Computed values

LDA run on HfRu3B [Pm-3m] finished: E_form = -0.45 eV per atom
r2SCAN run on Hf3Te [Pm-3n] finished: E_form = -0.19 eV per atom
vdW-DF2 run on Ag2GeTe3 [Cmc21, #36] finished: E_form = -0.08 eV per atom
PET-OMat-S (machine-learned potential) run on strontium manganese tin germanide (Sr4Mn4Sn3Ge) [I4mm, #107] (remark: not the ground state) finished: E_form = -0.26 eV per atom
PET-MAD-S 1.6 (machine-learned potential) run on calcium tin sulfide (Ca6SnS8) [Fm-3m, #225] finished: E_form = -2.09 eV per atom
SevenNet-l3i5 (machine-learned potential) run on magnesium silver titanium sulfide (MgAg2TiS4) [I-42m, #121] finished: E_form = -0.84 eV per atom
LDA run on potassium copper antimonide (K5CuSb2) [R-3m, #166] (remark: doubtful: it includes the strain energy of another functional's geometry) finished: E_form = -0.38 eV per atom
PBEsol run on CuGa3Sb2Se2 [P-4m2, #115] finished: E_form = -0.24 eV per atom